Simulation summary

At the TASK level, interstitial H near the interface of SiO2 on Si(001) subjected to 1.5% biaxial tensile strain (within amorphous SiO2, 1.2 Å off interface 1, attached to 1 Si in charge state q = +1, to 1 H in charge state q = -1) (remark: one site in one model; one charge is only metastable; its rebonding leaves an atom further out short of a bond; the defect moves or rebonds away from this site; the H stays a proton, with its electrons on the stack's own atoms; not converged with the cell's size; its depth differs with its charge; the same calculation in HSE06 missed its lab check) shows an ε(0/-1) − E_VBM, Si of -0.22 eV.